Computed values

Q: What does r2SCAN+rVV10 give for a free-standing (-101) film of 8 cation layers cut from monoclinic (P21/c) ZrO2 (2×1 cell, bare) (remark: this method missed its lab check)?
A: The change from the bulk in the spacing between cation layers 1 and 2 (counted from the surface, mean of both faces) is -12.3 %, the change from the bulk in the spacing between cation layers 2 and 3 (counted from the surface, mean of both faces) is -5.8 %, the change from the bulk in the spacing between cation layers 3 and 4 (counted from the surface, mean of both faces) is 1.2 % and the change from the bulk in the spacing between cation layers 4 and 5 (counted from the surface, mean of both faces) is -3.5 %.

Q: What does r2SCAN+rVV10 give for a free-standing (001) slab of tetragonal (P42/nmc) HfO2 with 6 cation layers (planes indexed in a 3.6 × 3.6 × 5.2 Å lattice, strained by -1.5% along both in-plane axes, bare surfaces) (remark: this method missed its lab check)?
A: The change from the bulk in the spacing between cation layers 1 and 2 (counted from the surface, mean of both faces) is 1.9 %, the change from the bulk in the spacing between cation layers 2 and 3 (counted from the surface, mean of both faces) is 1.0 % and the change from the bulk in the spacing between cation layers 3 and 4 (counted from the surface, mean of both faces) is 0.7 %.

Q: What does r2SCAN+rVV10 give for a vacuum-separated Hf0.5Zr0.5O2 (111) slab containing 6 cation planes and constructed from the non-centrosymmetric orthorhombic structure (space group Pca2_1) (polarization along c, Hf and Zr on alternating planes, (1×2) surface cell of 91 Å² with 2 OH⁻ bound to the positive side and 2 H⁺ to the negative side) (remark: not checked against measurements)?
A: The change from the bulk in the spacing between cation layers 1 and 2 (counted from the polarization's positive face) is 0.4 %, the change from the bulk in the spacing between cation layers 2 and 3 (counted from the polarization's positive face) is -0.2 %, the change from the bulk in the spacing between cation layers 3 and 4 (counted from the polarization's positive face) is -0.1 %, the change from the bulk in the spacing between cation layers 4 and 5 (counted from the polarization's positive face) is 0.1 % and the change from the bulk in the spacing between cation layers 5 and 6 (counted from the polarization's positive face) is -0.4 %.